Task: estimate the ωB97M-V//ωB97X-D3(BJ) result for the electron-attachment-induced fragmentation of vapor-phase CrOCl4 into CrCl4⁻ and neutral O (remark: not checked against measurements; far from the other functionals; spin-contaminated).
Answer: thermochemical threshold at 0 K -2.49 eV

Q: What does r2SCAN-D4//ωB97X-D3(BJ) give for the CO⁺ + W(NH3) + 2e⁻ fragmentation channel of gas-phase W(CO)(NH3) under electron impact (remark: not checked against measurements)?
A: The thermochemical threshold at 0 K is 15.75 eV.

Q: What does DFT-HSE06 give for interstitial Fe (Fe_{i}) in alpha-quartz silicon(IV) oxide [P3221] (spin state with total moment 4 μB for defect charge +2 and 3 μB for defect charge +1)?
A: The trap level Et − Ev (2+/1+) is 3.70 eV and the trap depth Ec − Et (2+/1+) is 4.12 eV.

Q: What does ωB97X-D3(BJ) give for the gas-phase reaction Mo(MeCp)(CO)2(NO) + C6H5OH → Mo(OC6H5)(CO)2(NO) + MeCpH (second reactant: a molecular model of a phenolic hydroxyl; surface modeled: an oxidised carbon mask, or a resist; MeCpH: 1-methylcyclopentadiene) (remark: the new group bends back onto the metal, which a surface may not allow)?
A: The entropy of reaction at 298 K and 1 bar is 10.1 J/(mol K) and the reaction zero-point energy change ΔE_ZPE is -5.6 kJ mol⁻¹.